DFT results

ZrTi2N3 (P2/m) (+2.4% uniaxial strain along [010], other dimensions held) was studied in PBEsol, where its average nearest-neighbour interatomic distance equals 2.146 Å, its minimum first-shell distance around Ti equals 2.104 Å and its maximum distance from Ti to its first-shell neighbors equals 2.229 Å. Within rVV10, MoSTe (P3m1) (+2% biaxial strain in the (0001) plane, other dimensions held) is found to have an average nearest-neighbour interatomic distance of 2.599 Å, a minimum first-shell distance around Mo of 2.476 Å and a maximum distance from Mo to its first-shell neighbors of 2.765 Å. Within PBE, CoNiSi2As2 (R3m, #160) (shear strain of +3.6% between the [1-100] and [11-20] directions) is found to have an average nearest-neighbour interatomic distance of 2.384 Å, a minimum first-shell distance around Si of 2.336 Å and a maximum distance from Si to its first-shell neighbors of 2.917 Å. ordered Zr0.5Hf0.5O2 (P2/c, #13) (same cell size and shape as ZrTiO4) was studied in PBE, where its average nearest-neighbour interatomic distance equals 2.007 Å and its average Hf-site bond length (6 nearest neighbors) equals 2.039 Å. 10H-SiC (P3m1, #156) (+2% strain along the [1-100] axis, no transverse cell relaxation) was studied in r²SCAN, where its average nearest-neighbour interatomic distance equals 1.893 Å, its minimum first-shell distance around Si equals 1.891 Å and its maximum distance from Si to its first-shell neighbors equals 1.910 Å. Zr6BiSb (P-6m2) (on the lattice of Ti6BiSb) was studied in PBE, where its average nearest-neighbour interatomic distance equals 2.938 Å and its average Zr-site bond length (12 nearest neighbors) equals 2.954 Å. Within PBE, LiSr2InSb2 (Pmn2_1, #31) (shear strain of +0.75% between the [010] and [001] directions) is found to have an average nearest-neighbour interatomic distance of 3.073 Å, a minimum first-shell distance around Li of 2.830 Å and a maximum distance from Li to its first-shell neighbors of 2.882 Å. NiSbSe4 (P2/m, #10) (+2.25% biaxial strain in (001), no Poisson relaxation) was studied in PBEsol, where its average nearest-neighbour interatomic distance equals 2.502 Å, its minimum first-shell distance around Ni equals 2.443 Å and its maximum distance from Ni to its first-shell neighbors equals 2.466 Å. B2 RuAl (Pm-3m) (+3% biaxial strain in the (001) plane, other dimensions held) was studied in PBEsol, where its average nearest-neighbour interatomic distance equals 2.629 Å, its minimum first-shell distance around Ru equals 2.629 Å and its maximum distance from Ru to its first-shell neighbors equals 2.629 Å. NaReO4 (I41/a) (on the lattice of AgReO4) was studied in PBE, where its average nearest-neighbour interatomic distance equals 1.876 Å and its average Na-site bond length (8 nearest neighbors) equals 2.662 Å. An atomically thin sheet of HfWSe4 was studied in PBEsol, where its average nearest-neighbour interatomic distance equals 2.572 Å, its distance between the outermost atomic planes equals 3.332 Å, its a-axis length equals 3.471 Å, its unit-cell edge length b equals 6.016 Å and its average W-site bond length (6 nearest neighbors) equals 2.560 Å. CdSSe4 (Pmn2_1, #31) (+1.6% strain along the [100] axis, no transverse cell relaxation) was studied in r2SCAN+D3(BJ), where its average nearest-neighbour interatomic distance equals 2.349 Å, its minimum first-shell distance around Se equals 2.138 Å and its maximum distance from Se to its first-shell neighbors equals 2.935 Å. Within r2SCAN+D3(BJ), Nb2WMoSe8 (Pmm2, #25) (-2.25% strain along the [001] axis, no transverse cell relaxation) is found to have an average nearest-neighbour interatomic distance of 2.534 Å, a minimum first-shell distance around W of 2.511 Å and a maximum distance from W to its first-shell neighbors of 2.550 Å. An atomically thin sheet of TlBr (strained +3.2% along both in-plane axes) was studied in PBE, where its average nearest-neighbour interatomic distance equals 3.092 Å, its distance between the outermost atomic planes equals 3.215 Å, its minimum first-shell distance around Br equals 3.092 Å and its maximum distance from Br to its first-shell neighbors equals 3.464 Å. Within PBEsol, anatase TiO2 (+2% strain along the [110] axis, no transverse cell relaxation) is found to have an average nearest-neighbour interatomic distance of 1.945 Å, a minimum first-shell distance around O of 1.945 Å and a maximum distance from O to its first-shell neighbors of 1.981 Å. Within PBEsol, Mg2LaTe3F (P-6m2, #187) (+2.4% biaxial strain in (0001), no Poisson relaxation) is found to have an average nearest-neighbour interatomic distance of 2.848 Å, a minimum first-shell distance around Mg of 2.981 Å and a maximum distance from Mg to its first-shell neighbors of 3.024 Å. Within r²SCAN, HfWO4 (Cmmm, #65) (-3% strain along the [001] axis, no transverse cell relaxation) is found to have an average nearest-neighbour interatomic distance of 2.013 Å, a minimum first-shell distance around W of 1.985 Å and a maximum distance from W to its first-shell neighbors of 2.044 Å. Within PBE+D3(BJ), SbSeS (C2/m, #12) (same cell size and shape as BiSeS) is found to have an average nearest-neighbour interatomic distance of 2.461 Å and an average Sb-site bond length (first coordination sphere) of 2.954 Å. Within PBE, Li2Cu4BiAsO8 (P4mm, #99) (same cell size and shape as Li2Pd4BiAsO8) is found to have an average nearest-neighbour interatomic distance of 1.985 Å and an average Cu-site bond length (4 nearest neighbors) of 1.965 Å. Within PBE+D3(BJ), NbWS3Te (P3m1) (+1.6% biaxial strain in the (0001) plane, other dimensions held) is found to have an average nearest-neighbour interatomic distance of 2.501 Å, a minimum first-shell distance around Te of 2.730 Å and a maximum distance from Te to its first-shell neighbors of 2.730 Å. Ba4Bi3 (I-43d, #220) (+1.5% biaxial strain in (111), no Poisson relaxation) was studied in r²SCAN, where its average nearest-neighbour interatomic distance equals 3.591 Å, its minimum first-shell distance around Ba equals 3.589 Å and its maximum distance from Ba to its first-shell neighbors equals 4.146 Å. TiMo2CrB4 (Amm2) (+2% biaxial strain in the (100) plane, other dimensions held) was studied in PBE, where its average nearest-neighbour interatomic distance equals 2.062 Å, its minimum first-shell distance around Mo equals 2.308 Å and its maximum distance from Mo to its first-shell neighbors equals 2.477 Å. Within PBE, ordered Zr0.25Ti0.75Si (Pm, #6) (-3% biaxial strain in (001), no Poisson relaxation) is found to have an average nearest-neighbour interatomic distance of 2.460 Å, a minimum first-shell distance around Si of 2.357 Å and a maximum distance from Si to its first-shell neighbors of 2.836 Å. Mo2Co3Ni3 (Pmmm, #47) (same cell size and shape as Fe2Co3Ni3) was studied in PBEsol, where its average nearest-neighbour interatomic distance equals 2.455 Å and its average Mo-site bond length (12 nearest neighbors) equals 2.466 Å. Within PBEsol, Ag5CuSn2 (Pmm2, #25) (-4.5% strain along the [100] axis, no transverse cell relaxation) is found to have an average nearest-neighbour interatomic distance of 2.797 Å, a minimum first-shell distance around Cu of 2.777 Å and a maximum distance from Cu to its first-shell neighbors of 2.964 Å. Within PBE, NbMn (R-3m, #166) (shear strain of +3% between the [1-100] and [0001] directions) is found to have an average nearest-neighbour interatomic distance of 2.569 Å, a minimum first-shell distance around Mn of 2.569 Å and a maximum distance from Mn to its first-shell neighbors of 2.627 Å. Within PBE, IrPt2TiSi4 (Pm, #6) (same cell size and shape as IrPt2NiSi4) is found to have an average nearest-neighbour interatomic distance of 2.418 Å and an average Ti-site bond length (10 nearest neighbors) of 2.649 Å. Within PBE, ordered Mg0.75Zn0.25O (R3m, #160) (+2% biaxial strain in (0001), no Poisson relaxation) is found to have an average nearest-neighbour interatomic distance of 2.159 Å, a minimum first-shell distance around Zn of 2.175 Å and a maximum distance from Zn to its first-shell neighbors of 2.185 Å. Within PBE, an atomically thin sheet of GaP is found to have an average nearest-neighbour interatomic distance of 2.265 Å, a distance between the outermost atomic planes of 0.000 Å, an a-axis length of 3.924 Å and an average P-site bond length (3 nearest neighbors) of 2.265 Å. NbSeTe (P-6m2, #187) (shear strain of +0.75% between the [11-20] and [0001] directions) was studied in PBE+D3(BJ), where its average nearest-neighbour interatomic distance equals 2.693 Å, its minimum first-shell distance around Nb equals 2.607 Å and its maximum distance from Nb to its first-shell neighbors equals 2.781 Å. Within PBE+D3(BJ), Al2SeS (P-6m2) (+2.4% biaxial strain in the (0001) plane, other dimensions held) is found to have an average nearest-neighbour interatomic distance of 2.408 Å, a minimum first-shell distance around Al of 2.365 Å and a maximum distance from Al to its first-shell neighbors of 2.571 Å. ZrVSi (P4/nmm, #129) (shear strain of +4.5% between the [001] and [100] directions) was studied in PBE, where its average nearest-neighbour interatomic distance equals 2.585 Å, its minimum first-shell distance around V equals 2.522 Å and its maximum distance from V to its first-shell neighbors equals 2.623 Å.